Task: estimate the r²SCAN result for GaInPSb (Pmm2, #25) ((100)-plane biaxial strain: +3%).
Answer: mean atomic volume 28 Å3/atom

Q: What does r2SCAN+D3(BJ) give for antiperovskite SnSr<sub>3</sub>O?
A: The mean atomic volume is 27 Å3/atom.